compound; case; method; remark; Bader charge of Co (ground state) [e]; Bader charge of Co (with the core hole, counting its charge) [e]; local spin moment of Co (ground state) [μB]; local spin moment of Co (with the core hole) [μB]
pristine cobalt (0001) substrate; "surface Co atom (bonded to H and 9 Co, and to Si of the adsorbate; 0.1 Å above the adsorbate-free surface's top heavy atom; one of 3 alike) beside reacted SiH3Cl (split into ClH2Si (on Co) and H (on Co)), surface concentration Γ = 1.19 nm⁻²"; r²SCAN on r²SCAN+rVV10 geometries; other products may be lower; -0.09; -0.14; 1.46; 0.34